Relaxed structures from a DFT study of CO2 adsorbed on Si-terminated NiSi2(111) precovered with 7.8 CO per nm²

They can include metastable forms and reference structures, such as a clean host or a free molecule. Learned potentials proposed many of the starting structures, and made any amorphous part.

A slab (C10Ni36O11Si72), relaxed in rev-vdW-DF2 with the first 54 atoms held:
129
Lattice="11.5344 0 0 -5.7672 9.9891 0 0 0 27.5" pbc="T T F"
Si 0 2.22 6
Si 3.845 2.22 6
Si 7.69 2.22 6
Si -1.922 5.55 6
Si 1.922 5.55 6
Si 5.767 5.55 6
Si -3.845 8.879 6
Si 0 8.879 6
Si 3.845 8.879 6
Ni 1.922 1.11 6.785
Ni 5.767 1.11 6.785
Ni 9.612 1.11 6.785
Ni 0 4.44 6.785
Ni 3.845 4.44 6.785
Ni 7.69 4.44 6.785
Ni -1.922 7.769 6.785
Ni 1.922 7.769 6.785
Ni 5.767 7.769 6.785
Si 0 0 7.57
Si 3.845 0 7.57
Si 7.69 0 7.57
Si -1.922 3.33 7.57
Si 1.922 3.33 7.57
Si 5.767 3.33 7.57
Si -3.845 6.659 7.57
Si 0 6.659 7.57
Si 3.845 6.659 7.57
Si 1.922 1.11 9.139
Si 5.767 1.11 9.139
Si 9.612 1.11 9.139
Si 0 4.44 9.139
Si 3.845 4.44 9.139
Si 7.69 4.44 9.139
Si -1.922 7.769 9.139
Si 1.922 7.769 9.139
Si 5.767 7.769 9.139
Ni 0 0 9.924
Ni 3.845 0 9.924
Ni 7.69 0 9.924
Ni -1.922 3.33 9.924
Ni 1.922 3.33 9.924
Ni 5.767 3.33 9.924
Ni -3.845 6.659 9.924
Ni 0 6.659 9.924
Ni 3.845 6.659 9.924
Si 0 2.22 10.709
Si 3.845 2.22 10.709
Si 7.69 2.22 10.709
Si -1.922 5.55 10.709
Si 1.922 5.55 10.709
Si 5.767 5.55 10.709
Si -3.845 8.879 10.709
Si 0 8.879 10.709
Si 3.845 8.879 10.709
Si 0.057 0.002 12.282
Si 7.738 0.004 12.287
Si 1.95 3.32 12.281
Si 5.79 3.32 12.271
Si -1.885 3.353 12.273
Si 0.04 6.633 12.289
Si 7.703 6.624 12.271
Si 3.853 6.674 12.29
Si -1.873 9.955 12.277
Ni 3.882 2.196 13.039
Ni 7.742 2.239 13.027
Ni 5.748 5.53 13.039
Ni 0.009 2.241 13.066
Ni 1.959 5.52 13.098
Ni -1.901 5.561 13.09
Ni -3.783 8.826 13.055
Ni 0.059 8.853 13.06
Ni 3.905 8.926 13.078
Si 1.939 1.092 13.761
Si 5.828 1.1 13.783
Si 7.687 4.453 13.82
Si 1.99 7.748 13.84
Si 5.803 7.746 13.826
Si 9.65 1.164 13.915
Si 0.032 4.448 13.941
Si 3.858 4.396 13.926
Si -1.845 7.76 13.899
Si 3.889 2.131 15.373
Si 0.113 2.22 15.436
Si 7.737 2.237 15.399
Si 5.666 5.527 15.409
Si -3.723 8.749 15.41
Si 3.95 8.978 15.415
Si 2.017 5.468 15.51
Si -1.928 5.558 15.452
Si 0.079 8.855 15.454
Ni 1.958 0.987 16.026
Ni 5.852 1.085 16.064
Ni 7.652 4.467 16.108
Ni 2.057 7.782 16.124
Ni 5.803 7.754 16.152
Ni 9.643 1.186 16.346
Ni 0.006 4.445 16.301
Ni 3.862 4.271 16.356
Ni -1.789 7.751 16.367
Si 3.909 0.025 16.911
Si 5.85 3.254 16.883
Si -1.968 3.409 16.878
Si 7.604 6.59 16.947
Si 0.158 6.66 16.882
Si -5.585 9.893 16.932
Si 1.952 9.971 16.893
Si 3.921 7.057 17.215
Si 2.49 2.697 17.426
C 0.926 3.751 17.956
C 10.522 0.814 18.107
C 3.812 5.254 18.055
C -2.577 7.289 18.13
C 7.591 0.083 18.731
C 3.902 0.765 18.72
C 6.018 3.123 18.724
C 9.227 3.75 18.677
C 0.561 6.937 18.673
O 3.308 2.014 18.773
C 3.949 8.043 18.89
O 0.62 3.926 19.101
O 10.399 1.169 19.233
O 3.728 5.007 19.216
O -2.304 7.364 19.279
O 4.445 0.285 19.683
O 9.027 4.026 19.774
O 0.81 7.094 19.784
O 7.526 0.269 19.867
O 6.226 3.038 19.852
O 3.976 7.979 20.042

A slab (C10Ni36O11Si72), relaxed in rev-vdW-DF2 with the first 54 atoms held:
129
Lattice="11.5344 0 0 -5.7672 9.9891 0 0 0 27.5" pbc="T T F"
Si 0 2.22 6
Si 3.845 2.22 6
Si 7.69 2.22 6
Si -1.922 5.55 6
Si 1.922 5.55 6
Si 5.767 5.55 6
Si -3.845 8.879 6
Si 0 8.879 6
Si 3.845 8.879 6
Ni 1.922 1.11 6.785
Ni 5.767 1.11 6.785
Ni 9.612 1.11 6.785
Ni 0 4.44 6.785
Ni 3.845 4.44 6.785
Ni 7.69 4.44 6.785
Ni -1.922 7.769 6.785
Ni 1.922 7.769 6.785
Ni 5.767 7.769 6.785
Si 0 0 7.57
Si 3.845 0 7.57
Si 7.69 0 7.57
Si -1.922 3.33 7.57
Si 1.922 3.33 7.57
Si 5.767 3.33 7.57
Si -3.845 6.659 7.57
Si 0 6.659 7.57
Si 3.845 6.659 7.57
Si 1.922 1.11 9.139
Si 5.767 1.11 9.139
Si 9.612 1.11 9.139
Si 0 4.44 9.139
Si 3.845 4.44 9.139
Si 7.69 4.44 9.139
Si -1.922 7.769 9.139
Si 1.922 7.769 9.139
Si 5.767 7.769 9.139
Ni 0 0 9.924
Ni 3.845 0 9.924
Ni 7.69 0 9.924
Ni -1.922 3.33 9.924
Ni 1.922 3.33 9.924
Ni 5.767 3.33 9.924
Ni -3.845 6.659 9.924
Ni 0 6.659 9.924
Ni 3.845 6.659 9.924
Si 0 2.22 10.709
Si 3.845 2.22 10.709
Si 7.69 2.22 10.709
Si -1.922 5.55 10.709
Si 1.922 5.55 10.709
Si 5.767 5.55 10.709
Si -3.845 8.879 10.709
Si 0 8.879 10.709
Si 3.845 8.879 10.709
Si -1.893 3.319 12.289
Si 1.943 3.309 12.275
Si 5.792 3.319 12.287
Si 0.033 6.644 12.282
Si -3.804 6.654 12.292
Si 3.874 6.658 12.276
Si -5.743 9.981 12.295
Si -1.894 9.964 12.29
Si 1.949 9.974 12.288
Ni 3.867 2.193 13.046
Ni 7.711 2.21 13.044
Ni 1.96 5.529 13.025
Ni 5.803 5.553 13.043
Ni 0.022 2.217 13.078
Ni -1.882 5.54 13.073
Ni -3.812 8.867 13.064
Ni 0.031 8.859 13.075
Ni 3.864 8.871 13.073
Si 3.882 4.422 13.805
Si 1.933 1.104 13.867
Si 5.791 1.087 13.866
Si 9.633 1.104 13.897
Si 0.046 4.435 13.903
Si 7.726 4.439 13.851
Si -1.882 7.75 13.869
Si 1.954 7.738 13.892
Si 5.783 7.772 13.859
Si 3.882 2.182 15.417
Si 7.724 2.203 15.378
Si 2.004 5.5 15.394
Si 5.821 5.544 15.412
Si -3.806 8.866 15.449
Si -0.024 2.232 15.481
Si -1.857 5.454 15.479
Si 0.115 8.881 15.48
Si 3.833 8.901 15.469
Ni 3.937 4.39 16.099
Ni 1.94 1.091 16.174
Ni 5.808 1.107 16.201
Ni 9.575 1.138 16.225
Ni 7.72 4.417 16.175
Ni -1.869 7.744 16.152
Ni 2.011 7.66 16.241
Ni 5.796 7.773 16.162
Ni 0.132 4.422 16.266
Si 11.515 0.017 16.915
Si 2.054 3.32 16.877
Si 5.809 3.319 16.872
Si -3.801 6.638 16.863
Si 0.054 6.639 16.894
Si 3.924 6.555 16.866
Si -1.877 9.969 16.881
Si 7.637 0.557 17.469
Si 9.065 3.111 17.496
C 2.311 8.727 17.825
C -0.663 3.628 17.86
C 5.595 3.541 18.707
C -3.813 6.772 18.695
C -0.208 6.821 18.712
C -2.026 9.858 18.712
C 2.03 3.207 18.788
C 3.976 6.736 18.777
C -5.694 9.937 18.761
O -0.124 3.257 18.9
O 2.94 8.466 18.86
O 8.381 2.728 19.028
C 7.741 1.512 19.161
O 2.479 3.024 19.835
O 5.402 3.7 19.829
O 4.376 6.437 19.821
O -3.826 6.9 19.844
O -0.406 6.914 19.846
O -2.174 9.769 19.855
O -5.575 9.852 19.905
O 7.261 1.159 20.209

A slab (C10Ni36O11Si72), relaxed in rev-vdW-DF2 with the first 54 atoms held:
129
Lattice="11.5344 0 0 -5.7672 9.9891 0 0 0 27.5" pbc="T T F"
Si 0 2.22 6
Si 3.845 2.22 6
Si 7.69 2.22 6
Si -1.922 5.55 6
Si 1.922 5.55 6
Si 5.767 5.55 6
Si -3.845 8.879 6
Si 0 8.879 6
Si 3.845 8.879 6
Ni 1.922 1.11 6.785
Ni 5.767 1.11 6.785
Ni 9.612 1.11 6.785
Ni 0 4.44 6.785
Ni 3.845 4.44 6.785
Ni 7.69 4.44 6.785
Ni -1.922 7.769 6.785
Ni 1.922 7.769 6.785
Ni 5.767 7.769 6.785
Si 0 0 7.57
Si 3.845 0 7.57
Si 7.69 0 7.57
Si -1.922 3.33 7.57
Si 1.922 3.33 7.57
Si 5.767 3.33 7.57
Si -3.845 6.659 7.57
Si 0 6.659 7.57
Si 3.845 6.659 7.57
Si 1.922 1.11 9.139
Si 5.767 1.11 9.139
Si 9.612 1.11 9.139
Si 0 4.44 9.139
Si 3.845 4.44 9.139
Si 7.69 4.44 9.139
Si -1.922 7.769 9.139
Si 1.922 7.769 9.139
Si 5.767 7.769 9.139
Ni 0 0 9.924
Ni 3.845 0 9.924
Ni 7.69 0 9.924
Ni -1.922 3.33 9.924
Ni 1.922 3.33 9.924
Ni 5.767 3.33 9.924
Ni -3.845 6.659 9.924
Ni 0 6.659 9.924
Ni 3.845 6.659 9.924
Si 0 2.22 10.709
Si 3.845 2.22 10.709
Si 7.69 2.22 10.709
Si -1.922 5.55 10.709
Si 1.922 5.55 10.709
Si 5.767 5.55 10.709
Si -3.845 8.879 10.709
Si 0 8.879 10.709
Si 3.845 8.879 10.709
Si -1.877 3.344 12.272
Si 1.963 3.338 12.29
Si 5.812 3.306 12.28
Si -3.818 6.65 12.269
Si 3.885 6.643 12.286
Si 0.047 6.652 12.287
Si -5.765 9.986 12.293
Si -1.903 9.951 12.284
Si 1.96 9.952 12.295
Ni 3.882 2.185 13.025
Ni 7.761 2.204 13.023
Ni 0.03 2.251 13.043
Ni -1.887 5.564 13.046
Ni -3.852 8.861 13.031
Ni 5.813 5.52 13.051
Ni 1.971 5.561 13.119
Ni 3.866 8.846 13.12
Ni 0.028 8.854 13.073
Si 1.935 1.093 13.789
Si 5.831 1.097 13.787
Si 9.681 1.102 13.848
Si 7.753 4.42 13.817
Si 3.889 4.403 13.852
Si 0.033 4.471 13.894
Si 5.801 7.731 13.913
Si -1.928 7.78 13.852
Si 1.945 7.76 13.977
Si 3.898 2.117 15.353
Si 7.785 2.182 15.387
Si 0.113 2.322 15.405
Si 5.879 5.458 15.419
Si -1.842 5.567 15.425
Si -3.892 8.895 15.422
Si 2.051 5.486 15.499
Si 3.941 8.822 15.503
Si 0.013 8.868 15.471
Ni 1.934 1.099 16.074
Ni 5.855 1.095 16.073
Ni 9.711 1.095 16.143
Ni 7.827 4.375 16.118
Ni -1.945 7.816 16.149
Ni 3.967 4.293 16.167
Ni 0.076 4.508 16.271
Ni 5.802 7.633 16.32
Ni 1.942 7.783 16.389
Si 3.86 0.033 16.93
Si 7.752 0.049 16.88
Si -1.817 3.291 16.893
Si 5.899 3.267 16.861
Si -3.751 6.592 16.874
Si -0.048 6.719 16.907
Si 3.964 6.426 16.97
Si 0.092 0.432 17.203
Si 2.597 2.817 17.423
C 1.179 4.072 17.901
C 5.816 8.617 18.037
C 2.737 7.307 18.153
C 7.771 0.403 18.696
C 3.933 0.827 18.722
C 6.116 3.335 18.694
C -1.828 3.393 18.732
C 7.82 6.251 18.687
C -0.398 6.869 18.739
O 3.402 2.108 18.771
C 0.056 1.376 18.904
O 1.096 4.611 18.975
O 5.778 8.322 19.188
O 2.553 7.536 19.3
O 4.466 0.333 19.685
O 7.8 0.669 19.816
O 6.314 3.368 19.829
O 7.894 6.044 19.819
O -0.652 7.035 19.845
O -1.934 3.607 19.864
O 0.073 1.256 20.053

A slab (C10Ni36O11Si72), relaxed in rev-vdW-DF2 with the first 54 atoms held:
129
Lattice="11.5344 0 0 -5.7672 9.9891 0 0 0 27.5" pbc="T T F"
Si 0 2.22 6
Si 3.845 2.22 6
Si 7.69 2.22 6
Si -1.922 5.55 6
Si 1.922 5.55 6
Si 5.767 5.55 6
Si -3.845 8.879 6
Si 0 8.879 6
Si 3.845 8.879 6
Ni 1.922 1.11 6.785
Ni 5.767 1.11 6.785
Ni 9.612 1.11 6.785
Ni 0 4.44 6.785
Ni 3.845 4.44 6.785
Ni 7.69 4.44 6.785
Ni -1.922 7.769 6.785
Ni 1.922 7.769 6.785
Ni 5.767 7.769 6.785
Si 0 0 7.57
Si 3.845 0 7.57
Si 7.69 0 7.57
Si -1.922 3.33 7.57
Si 1.922 3.33 7.57
Si 5.767 3.33 7.57
Si -3.845 6.659 7.57
Si 0 6.659 7.57
Si 3.845 6.659 7.57
Si 1.922 1.11 9.139
Si 5.767 1.11 9.139
Si 9.612 1.11 9.139
Si 0 4.44 9.139
Si 3.845 4.44 9.139
Si 7.69 4.44 9.139
Si -1.922 7.769 9.139
Si 1.922 7.769 9.139
Si 5.767 7.769 9.139
Ni 0 0 9.924
Ni 3.845 0 9.924
Ni 7.69 0 9.924
Ni -1.922 3.33 9.924
Ni 1.922 3.33 9.924
Ni 5.767 3.33 9.924
Ni -3.845 6.659 9.924
Ni 0 6.659 9.924
Ni 3.845 6.659 9.924
Si 0 2.22 10.709
Si 3.845 2.22 10.709
Si 7.69 2.22 10.709
Si -1.922 5.55 10.709
Si 1.922 5.55 10.709
Si 5.767 5.55 10.709
Si -3.845 8.879 10.709
Si 0 8.879 10.709
Si 3.845 8.879 10.709
Si -1.901 3.346 12.264
Si 1.941 3.302 12.281
Si 5.78 3.33 12.28
Si 0.042 6.632 12.288
Si 7.689 6.625 12.271
Si 3.852 6.673 12.286
Si -1.889 9.937 12.281
Si -5.716 9.977 12.272
Si 1.984 9.983 12.287
Ni 3.875 2.179 13.016
Ni 7.729 2.223 13.001
Ni 0.06 8.858 13.032
Ni -0.018 2.224 13.052
Ni 1.961 5.496 13.105
Ni 5.734 5.544 13.11
Ni -1.9 5.567 13.07
Ni -3.802 8.814 13.101
Ni 3.92 8.913 13.124
Si 1.929 1.095 13.742
Si 5.821 1.094 13.774
Si 7.701 4.43 13.798
Si 1.972 7.744 13.801
Si 9.622 1.154 13.932
Si 0.009 4.429 13.89
Si 3.856 4.353 13.914
Si 5.803 7.749 13.93
Si -1.836 7.766 13.899
Si 3.867 2.105 15.35
Si 0.082 2.211 15.403
Si 7.701 2.237 15.367
Si -1.92 5.534 15.416
Si 0.077 8.851 15.419
Si 1.968 5.407 15.472
Si 5.64 5.535 15.472
Si -3.749 8.708 15.473
Si 3.967 8.97 15.491
Ni 1.951 0.97 16.006
Ni 5.824 1.076 16.063
Ni 7.611 4.453 16.091
Ni 2.038 7.762 16.077
Ni -0.013 4.402 16.265
Ni 9.568 1.215 16.395
Ni 3.822 4.216 16.401
Ni -1.742 7.742 16.379
Ni 5.795 7.751 16.685
Si 3.901 0.008 16.921
Si 0.12 0.054 16.877
Si 5.838 3.225 16.919
Si 9.52 3.434 16.904
Si 7.742 6.549 16.887
Si 0.174 6.624 16.863
Si 3.796 6.61 16.859
Si 1.905 9.957 16.901
Si 2.466 2.655 17.438
C 0.852 3.645 17.923
C 10.434 0.81 18.135
C 3.74 5.174 18.134
C -2.514 7.256 18.134
C 5.749 7.737 18.484
C 3.863 0.731 18.737
C 9.225 3.788 18.715
C 0.595 6.797 18.66
C 1.721 9.863 18.735
O 3.255 1.974 18.797
C 6.018 3.08 18.758
O 0.465 3.732 19.056
O 10.246 0.956 19.297
O 3.676 4.982 19.303
O -2.287 7.33 19.293
O 5.734 7.738 19.636
O 4.4 0.249 19.702
O 8.98 3.938 19.828
O 0.789 6.902 19.787
O 6.218 2.983 19.887
O 1.66 9.852 19.884

A slab (C10Ni36O11Si72), relaxed in rev-vdW-DF2 with the first 54 atoms held:
129
Lattice="11.5344 0 0 -5.7672 9.9891 0 0 0 27.5" pbc="T T F"
Si 0 2.22 6
Si 3.845 2.22 6
Si 7.69 2.22 6
Si -1.922 5.55 6
Si 1.922 5.55 6
Si 5.767 5.55 6
Si -3.845 8.879 6
Si 0 8.879 6
Si 3.845 8.879 6
Ni 1.922 1.11 6.785
Ni 5.767 1.11 6.785
Ni 9.612 1.11 6.785
Ni 0 4.44 6.785
Ni 3.845 4.44 6.785
Ni 7.69 4.44 6.785
Ni -1.922 7.769 6.785
Ni 1.922 7.769 6.785
Ni 5.767 7.769 6.785
Si 0 0 7.57
Si 3.845 0 7.57
Si 7.69 0 7.57
Si -1.922 3.33 7.57
Si 1.922 3.33 7.57
Si 5.767 3.33 7.57
Si -3.845 6.659 7.57
Si 0 6.659 7.57
Si 3.845 6.659 7.57
Si 1.922 1.11 9.139
Si 5.767 1.11 9.139
Si 9.612 1.11 9.139
Si 0 4.44 9.139
Si 3.845 4.44 9.139
Si 7.69 4.44 9.139
Si -1.922 7.769 9.139
Si 1.922 7.769 9.139
Si 5.767 7.769 9.139
Ni 0 0 9.924
Ni 3.845 0 9.924
Ni 7.69 0 9.924
Ni -1.922 3.33 9.924
Ni 1.922 3.33 9.924
Ni 5.767 3.33 9.924
Ni -3.845 6.659 9.924
Ni 0 6.659 9.924
Ni 3.845 6.659 9.924
Si 0 2.22 10.709
Si 3.845 2.22 10.709
Si 7.69 2.22 10.709
Si -1.922 5.55 10.709
Si 1.922 5.55 10.709
Si 5.767 5.55 10.709
Si -3.845 8.879 10.709
Si 0 8.879 10.709
Si 3.845 8.879 10.709
Si -1.885 3.349 12.275
Si 1.957 3.3 12.277
Si 5.799 3.321 12.276
Si -3.821 6.633 12.274
Si 0.051 6.615 12.287
Si 3.864 6.664 12.291
Si -1.887 9.948 12.276
Si -5.743 9.988 12.278
Si 1.943 9.981 12.293
Ni 3.894 2.186 13.044
Ni 7.743 2.232 13.033
Ni 5.77 5.534 13.049
Ni -3.823 8.847 13.024
Ni 0.008 2.227 13.064
Ni 1.979 5.495 13.08
Ni -1.889 5.561 13.091
Ni 0.024 8.824 13.087
Ni 3.871 8.914 13.086
Si 1.941 1.093 13.768
Si 5.832 1.082 13.786
Si 7.703 4.453 13.829
Si 1.97 7.721 13.838
Si 5.788 7.753 13.824
Si 9.653 1.152 13.914
Si 0.047 4.432 13.908
Si 3.893 4.388 13.92
Si -1.91 7.761 13.896
Si 3.924 2.118 15.379
Si 0.12 2.211 15.436
Si 7.75 2.231 15.4
Si 5.744 5.556 15.431
Si -3.761 8.816 15.389
Si 3.922 8.97 15.426
Si 2.093 5.422 15.477
Si -1.8 5.555 15.457
Si 0.044 8.793 15.457
Ni 1.974 1.024 16.045
Ni 5.872 1.036 16.064
Ni 7.727 4.484 16.114
Ni 2.032 7.739 16.128
Ni 5.776 7.78 16.139
Ni 9.642 1.178 16.347
Ni 3.965 4.265 16.348
Ni 0.079 4.416 16.268
Ni -1.897 7.757 16.366
Si 3.896 0.025 16.936
Si 5.917 3.226 16.859
Si -1.903 3.402 16.863
Si 0.203 6.615 16.898
Si 7.672 6.653 16.882
Si -5.577 9.914 16.938
Si 1.963 9.934 16.885
Si 3.887 7.041 17.214
Si 2.541 2.734 17.434
C 1.029 3.87 17.951
C 10.525 0.824 18.115
C 3.999 5.241 18.052
C -1.09 7.264 18.14
C 3.911 0.783 18.744
C 6.151 3.01 18.691
C -2.167 3.784 18.665
C 7.314 6.695 18.697
C 1.899 9.868 18.738
O 3.355 2.051 18.779
C 4.035 8.036 18.881
O 0.796 4.197 19.079
O 10.403 1.195 19.237
O 4.119 4.988 19.209
O -1.381 7.305 19.283
O 4.43 0.301 19.717
O 6.427 2.856 19.796
O -2.342 4.104 19.754
O 7.07 6.676 19.822
O 7.55 0.048 19.872
O 4.225 7.959 20.019

A slab (C9Ni36O9Si72), relaxed in rev-vdW-DF2 with the first 54 atoms held:
126
Lattice="11.5344 0 0 -5.7672 9.9891 0 0 0 27.5" pbc="T T F"
Si 0 2.22 6
Si 3.845 2.22 6
Si 7.69 2.22 6
Si -1.922 5.55 6
Si 1.922 5.55 6
Si 5.767 5.55 6
Si -3.845 8.879 6
Si 0 8.879 6
Si 3.845 8.879 6
Ni 1.922 1.11 6.785
Ni 5.767 1.11 6.785
Ni 9.612 1.11 6.785
Ni 0 4.44 6.785
Ni 3.845 4.44 6.785
Ni 7.69 4.44 6.785
Ni -1.922 7.769 6.785
Ni 1.922 7.769 6.785
Ni 5.767 7.769 6.785
Si 0 0 7.57
Si 3.845 0 7.57
Si 7.69 0 7.57
Si -1.922 3.33 7.57
Si 1.922 3.33 7.57
Si 5.767 3.33 7.57
Si -3.845 6.659 7.57
Si 0 6.659 7.57
Si 3.845 6.659 7.57
Si 1.922 1.11 9.139
Si 5.767 1.11 9.139
Si 9.612 1.11 9.139
Si 0 4.44 9.139
Si 3.845 4.44 9.139
Si 7.69 4.44 9.139
Si -1.922 7.769 9.139
Si 1.922 7.769 9.139
Si 5.767 7.769 9.139
Ni 0 0 9.924
Ni 3.845 0 9.924
Ni 7.69 0 9.924
Ni -1.922 3.33 9.924
Ni 1.922 3.33 9.924
Ni 5.767 3.33 9.924
Ni -3.845 6.659 9.924
Ni 0 6.659 9.924
Ni 3.845 6.659 9.924
Si 0 2.22 10.709
Si 3.845 2.22 10.709
Si 7.69 2.22 10.709
Si -1.922 5.55 10.709
Si 1.922 5.55 10.709
Si 5.767 5.55 10.709
Si -3.845 8.879 10.709
Si 0 8.879 10.709
Si 3.845 8.879 10.709
Si -1.89 3.328 12.277
Si 1.952 3.33 12.284
Si 5.799 3.298 12.266
Si 3.882 6.632 12.276
Si -3.816 6.662 12.277
Si 0.038 6.654 12.288
Si 1.958 9.945 12.284
Si -5.759 9.985 12.293
Si -1.904 9.966 12.275
Ni 3.866 2.194 13.04
Ni 7.73 2.189 13.02
Ni 5.807 5.518 13.014
Ni 0.023 2.245 13.082
Ni -1.892 5.549 13.056
Ni 1.961 5.556 13.111
Ni 3.872 8.819 13.092
Ni -3.842 8.886 13.052
Ni 0.023 8.861 13.077
Si 5.806 1.099 13.802
Si 9.647 1.072 13.796
Si 3.898 4.409 13.826
Si 7.729 4.405 13.787
Si -1.933 7.778 13.823
Si 1.938 1.102 13.859
Si 0.028 4.465 13.888
Si 5.822 7.732 13.901
Si 1.944 7.773 13.944
Si 3.914 2.126 15.394
Si 7.776 2.17 15.384
Si 0.041 2.284 15.421
Si -1.855 5.535 15.435
Si 5.897 5.48 15.369
Si 2.063 5.504 15.456
Si 3.983 8.798 15.482
Si -3.857 8.948 15.47
Si 0 8.875 15.455
Ni 9.677 1.04 16.074
Ni 5.837 1.092 16.104
Ni 3.978 4.371 16.132
Ni 7.806 4.357 16.079
Ni -1.939 7.778 16.102
Ni 1.919 1.168 16.201
Ni 0.078 4.489 16.308
Ni 5.862 7.649 16.274
Ni 1.955 7.745 16.346
Si 7.756 0.012 16.826
Si -1.866 3.265 16.89
Si 5.889 3.286 16.877
Si 4.026 6.495 16.944
Si -3.749 6.565 16.855
Si -0.032 6.709 16.85
Si 3.862 0.009 16.997
Si 2.156 3.276 16.953
Si 0.007 0.648 17.395
C 5.902 8.768 17.949
C 0.9 4.133 18.104
C 2.746 7.276 18.128
C 7.441 0.256 18.628
C -0.503 7.033 18.613
C 9.722 2.631 18.739
C 5.87 3.277 18.724
C 7.856 6.185 18.662
C -0.631 1.588 19
O 5.999 8.394 19.078
O 0.703 4.446 19.23
O 2.496 7.431 19.275
O 8.939 2.95 19.6
O -0.706 7.264 19.722
O 7.261 0.378 19.758
O 7.893 5.954 19.789
O 5.801 3.271 19.873
O -0.334 1.278 20.126
